DFT results

formula & space group & system & theory & result \\
\hline
Zr$_{4}$InN$_{3}$ & P6$_{3}$/mmc & - & r2SCAN with the coupling to phonons & electronic heat capacity coefficient calculated with r2SCAN, after any correction for spin-orbit interaction 6.81 mJ/(mol K²) \\
W5Al & Cmmm & - & Eliashberg theory (on r2SCAN's linear response, with PBEsol's spin-orbit correction) & electronic heat capacity coefficient calculated with r2SCAN, after any correction for spin-orbit interaction 7.69 mJ/(mol K²); anisotropic Eliashberg Tc with the r2SCAN functional (incl. SOC correction, if any) 0.0 K; r2SCAN electron-phonon coupling constant λ including any spin-orbit correction 0.29; T$_{c}$ (iso. Eliashberg, r2SCAN, incl. any SOC correction) 0.0 K; λ$_{ep}$⟨(ħω)²⟩ 126 meV²; α²F-weighted log-average phonon energy from r2SCAN, including any correction for SOC 18.9 meV \\
RhSr$_{2}$Ge & R3m & - & r2SCAN with the coupling to phonons & electronic heat capacity coefficient calculated with r2SCAN, after any correction for spin-orbit interaction 10.29 mJ/(mol K²) \\
Dy2MgSi2 & P4/mbm & - & r2SCAN with the coupling to phonons & electronic heat capacity coefficient calculated with r2SCAN, after any correction for spin-orbit interaction 4.11 mJ/(mol K²) \\
Hf2GaN & P63/mmc & - & Eliashberg theory (on r2SCAN's linear response, with PBEsol's spin-orbit correction) & electronic heat capacity coefficient calculated with r2SCAN, after any correction for spin-orbit interaction 3.91 mJ/(mol K²); anisotropic Eliashberg Tc with the r2SCAN functional (incl. SOC correction, if any) 0.5 K; electron-phonon mass enhancement parameter λ 0.40; superconducting transition temperature from isotropic Eliashberg theory 0.3 K; intrinsic London penetration depth from r²SCAN, with any correction for spin-orbit coupling 56 nm; intrinsic coherence length ξ$_{0}$ (r²SCAN, SOC-corrected where applicable) 1759 nm \\
InTa$_{4}$C$_{2}$ & Cmcm & - & Eliashberg theory (on r2SCAN's linear response, with PBEsol's spin-orbit correction) & electronic heat capacity coefficient calculated with r2SCAN, after any correction for spin-orbit interaction 9.45 mJ/(mol K²); anisotropic Eliashberg Tc with the r2SCAN functional (incl. SOC correction, if any) 1.8 K; electron-phonon mass enhancement parameter λ 0.55; superconducting transition temperature from isotropic Eliashberg theory 1.7 K; r2SCAN Fermi-surface spread of the superconducting gap Δ$_{k}$, including any spin-orbit correction 37 %; intrinsic London penetration depth from r²SCAN, with any correction for spin-orbit coupling 86 nm \\
TbCoSi2 & Cmcm & - & r2SCAN with the coupling to phonons & electronic heat capacity coefficient calculated with r2SCAN, after any correction for spin-orbit interaction 5.91 mJ/(mol K²) \\
Y5HfN4 & C2/m & - & Eliashberg theory (on r2SCAN's linear response, with PBEsol's spin-orbit correction) & electronic heat capacity coefficient calculated with r2SCAN, after any correction for spin-orbit interaction 8.86 mJ/(mol K²); anisotropic Eliashberg Tc with the r2SCAN functional (incl. SOC correction, if any) 0.0 K; electron-phonon mass enhancement parameter λ 0.28; superconducting transition temperature from isotropic Eliashberg theory 0.0 K; λ$_{ep}$⟨(ħω)²⟩ in r²SCAN, including any correction for spin–orbit coupling 317 meV²; α²F-weighted log-average phonon energy from r2SCAN, including any correction for SOC 25.8 meV \\
InPd$_{2}$Dy$_{2}$ & P4/mbm & - & r2SCAN with the coupling to phonons & electronic heat capacity coefficient calculated with r2SCAN, after any correction for spin-orbit interaction 7.71 mJ/(mol K²) \\
Ti$_{4}$ON & Fdd2 & spin-orbit: if heavy & r2SCAN with the coupling to phonons & electronic heat capacity coefficient calculated with r2SCAN, after any correction for spin-orbit interaction 9.17 mJ/(mol K²) \\
Zn$_{2}$Ni$_{5}$Ta & I4/mmm & - & Eliashberg theory (on r2SCAN's linear response, with PBEsol's spin-orbit correction) & electronic heat capacity coefficient calculated with r2SCAN, after any correction for spin-orbit interaction 6.76 mJ/(mol K²); anisotropic Eliashberg Tc with the r2SCAN functional (incl. SOC correction, if any) 0.0 K; electron-phonon mass enhancement parameter λ 0.18; superconducting transition temperature from isotropic Eliashberg theory 0.0 K; λ$_{ep}$⟨(ħω)²⟩ in r²SCAN, including any correction for spin–orbit coupling 75 meV²; α²F-weighted log-average phonon energy from r2SCAN, including any correction for SOC 17.1 meV \\
Ti$_{3}$Zr$_{2}$Si$_{4}$ & P2$_{1}$/c & - & r2SCAN with the coupling to phonons & electronic heat capacity coefficient calculated with r2SCAN, after any correction for spin-orbit interaction 14.83 mJ/(mol K²) \\
BiSc$_{2}$O & P4/nmm & - & Eliashberg theory (on r2SCAN's linear response, with PBEsol's spin-orbit correction) & electronic heat capacity coefficient calculated with r2SCAN, after any correction for spin-orbit interaction 5.84 mJ/(mol K²); anisotropic Eliashberg Tc with the r2SCAN functional (incl. SOC correction, if any) 0.4 K; electron-phonon mass enhancement parameter λ 0.41; T$_{c}$ (iso. Eliashberg, r2SCAN, incl. any SOC correction) 0.4 K; intrinsic London penetration depth from r²SCAN, with any correction for spin-orbit coupling 75 nm; intrinsic coherence length ξ$_{0}$ (r²SCAN, SOC-corrected where applicable) 1013 nm \\
Nb$_{2}$TaB$_{2}$ & P4/mbm & - & Eliashberg theory (on r2SCAN's linear response, with PBEsol's spin-orbit correction) & electronic heat capacity coefficient calculated with r2SCAN, after any correction for spin-orbit interaction 3.87 mJ/(mol K²); anisotropic Eliashberg Tc with the r2SCAN functional (incl. SOC correction, if any) 0.0 K; electron-phonon mass enhancement parameter λ 0.21; superconducting transition temperature from isotropic Eliashberg theory 0.0 K; λ$_{ep}$⟨(ħω)²⟩ in r²SCAN, including any correction for spin–orbit coupling 310 meV²; α²F-weighted log-average phonon energy from r2SCAN, including any correction for SOC 30.9 meV \\
Hf$_{2}$Si & I4/mcm & - & Eliashberg theory (on r2SCAN's linear response, with PBEsol's spin-orbit correction) & electronic heat capacity coefficient calculated with r2SCAN, after any correction for spin-orbit interaction 3.64 mJ/(mol K²); anisotropic Eliashberg Tc with the r2SCAN functional (incl. SOC correction, if any) 0.0 K; electron-phonon mass enhancement parameter λ 0.25; superconducting transition temperature from isotropic Eliashberg theory 0.0 K; λ$_{ep}$⟨(ħω)²⟩ in r²SCAN, including any correction for spin–orbit coupling 105 meV²; α²F-weighted log-average phonon energy from r2SCAN, including any correction for SOC 16.7 meV \\
Al$_{2}$CuSe$_{4}$ & I$\bar{4}$ & spin-orbit: if heavy & r2SCAN with the coupling to phonons & electronic heat capacity coefficient calculated with r2SCAN, after any correction for spin-orbit interaction 29.09 mJ/(mol K²) \\